With r²SCAN shifted to the HSE06 gap, we obtain for trigonal IrAgBaF6 [P312, No. 149] an onset of direct absorption at 1 per μm of 4.33 eV, a theoretical onset above band gap of 0.54 eV, an onset of direct absorption at 10 per μm of 5.81 eV, a direct absorption at 589 nm of 0.00 per μm and an efficiency of an ideal solar cell 0.5 μm thick by direct absorption of 0.0 %.